First-principles data

r²SCAN+rVV10 gives NaCaTa2N4 (space group R-3m) a second-highest principal plasma energy divided by the highest of 1.

DFT (r2SCAN) predicts that CuLiS4 (space group Pna2_1) has a second-highest principal plasma energy divided by the highest of 0.98 and a CIELAB a* − b* of 26.

r²SCAN+rVV10 predicts that BFY (space group Cmcm) has a second-highest principal plasma energy divided by the highest of 0.53.

DFT (r2SCAN) gives CuGeMg (space group F-43m) a second-highest principal plasma energy divided by the highest of 1.

r²SCAN+rVV10 gives Ac2BaS3Te3 (space group Pmmn) a second-highest principal plasma energy divided by the highest of 0.98.

r²SCAN+rVV10 predicts that Ba3SbF4 (space group P4/mmm) has a second-highest principal plasma energy divided by the highest of 1.

DFT (r2SCAN) predicts that AlN5Zr4 (space group P3m1) has a second-highest principal plasma energy divided by the highest of 1.

r²SCAN+rVV10 predicts that SbSnTe4 (space group P-3m1) (remark: only rough, in a semimetal) has a second-highest principal plasma energy divided by the highest of 1.

r²SCAN+rVV10 gives Cu3SeTe2 (space group Pmmn) a second-highest principal plasma energy divided by the highest of 0.38.

DFT (r2SCAN) gives Sc2TiN3 (space group P-3m1) a second-highest principal plasma energy divided by the highest of 1, a mean imaginary relative permittivity ε″ due to interband transitions in the 800–2500 nm range of 10.8, a volume-normalized absorption cross-section of a small spherical particle in water, averaged over λ = 700–1350 nm of 19.4 μm² per μm³ and a volume-normalized absorption cross-section of a small spherical particle in water, averaged over λ = 400–700 nm of 14.0 μm² per μm³.

r²SCAN+rVV10 predicts that Ca5Hf10Li2N16 (space group R-3m) has a second-highest principal plasma energy divided by the highest of 1.

r²SCAN+rVV10 predicts that InNa5S2 (space group P4/nmm) has a second-highest principal plasma energy divided by the highest of 1.

DFT (r2SCAN) gives Li2O3Ru (space group C2/m) (remark: only rough, in a semimetal) a second-highest principal plasma energy divided by the highest of 0.84.

r²SCAN+rVV10 gives Cl2PSc2 (space group R-3m) a second-highest principal plasma energy divided by the highest of 1.

DFT (r2SCAN) gives N5Sc3Ti2 (space group C2/m) a second-highest principal plasma energy divided by the highest of 0.97, a mean imaginary relative permittivity ε″ due to interband transitions in the 800–2500 nm range of 5.8, a volume-normalized absorption cross-section of a small spherical particle in water, averaged over λ = 700–1350 nm of 24.7 μm² per μm³ and a volume-normalized absorption cross-section of a small spherical particle in water, averaged over λ = 400–700 nm of 14.0 μm² per μm³.

r²SCAN+rVV10 predicts that CaTaN2 (space group P63/mmc) has a second-highest principal plasma energy divided by the highest of 1.

DFT (r2SCAN) predicts that Cu2Li3P2 (space group P-4m2) has a second-highest principal plasma energy divided by the highest of 1 and a CIELAB a* − b* of 25.

DFT (r2SCAN) gives Cl2CuLi3 (space group P4/nmm) (remark: only rough, in a semimetal) a second-highest principal plasma energy divided by the highest of 1.

DFT (r2SCAN) gives Bi4Cd3Cs2Pb (space group P-4m2) (remark: only rough, in a semimetal) a second-highest principal plasma energy divided by the highest of 0.97.

DFT (r2SCAN) gives Cu2Li2NaP2 (space group P6_3mc) a second-highest principal plasma energy divided by the highest of 1 and a CIELAB a* − b* of -5.

DFT (r2SCAN) predicts that P16Th12Y3 (space group Im-3m) has a second-highest principal plasma energy divided by the highest of 1.